Simulation summary

Hf3AlN (130) in Cmcm, top layer Al, then 3 Hf | DFT-r2SCAN | work function: 3.93 eV
TbRh2Si2 in I4/mmm, (001) surface, ending in half a plane of Tb over Si | DFT-r2SCAN | work function: 2.80 eV
Pd5ZnP (101) in P4/mmm, top layer Pd, then Pd and Pd | DFT-r2SCAN | work function: 4.50 eV
HoCrB4 (211) in Pbam, top layer HoCrB4, then HoCrB4 | DFT-r2SCAN | work function: 4.15 eV
LaMg2AuGa (001) in I4mm, top layer Au, then 2 Mg | DFT-r2SCAN | work function: 3.97 eV
Ba3GaO in Pnma, (010) surface, ending in half a plane of Ba over BaGa | r2SCAN+rVV10 | work function: 2.23 eV
L21 MgNi2Sb (110), top layer MgNi2Sb, then MgNi2Sb | DFT-r2SCAN | work function: 4.11 eV
CuPSe (010) in Pnma, top layer CuPSe, then CuPSe | DFT-r2SCAN | work function: 5.27 eV
Sr2YCu2GaO7 in Ima2, (310) surface, ending in Cu over Ga | DFT-r2SCAN | work function: 4.04 eV
MnFe4SiB2 in I4/mcm, (001) surface, ending in Si over 2 Fe | DFT-r2SCAN | work function: 4.86 eV
CaSc2S3 (10-11) in P-3m1, top layer half a layer of Ca, then S | DFT-r2SCAN | work function: 1.87 eV
CeCo3B2 (10-11) in P6/mmm, top layer Co, then B | DFT-r2SCAN | work function: 3.95 eV